Simulation summary

r2SCAN with semicore states predicts that an O atom (bonded to 2 In and 1 Ga at 1.82 to 2.11 Å) (the higher in coupling of 2 such) in low-density a-InGaZnO₄ (ρ = 4.75 g/cm³) (sample 5, generated by quenching, no defect introduced) (remark: such values missed their lab check; a learned potential made the glass) has a ¹⁷O C_Q of 5.23 MHz.